Computed values

## AgAlS₂ (silver aluminum sulfide) (P3m1), biaxial ε∥ = +1%, (101̄0) plane
r2SCAN results
lowest optical phonon frequency at Γ (imaginary shown as negative): 27.24 cm-1

## BaMg4Pb2Si (P4/mmm)
PBEsol results
lowest optical phonon frequency at Γ (imaginary shown as negative): 35.48 cm-1

## SrSe₃ (P4̄2₁m)
PET-OMat-S (machine-learned potential) results
lowest optical phonon frequency at Γ (imaginary shown as negative): 45.35 cm-1

## Y₄S₄TeSe (C2/m)
r2SCAN results
lowest optical phonon frequency at Γ (imaginary shown as negative): 19.83 cm-1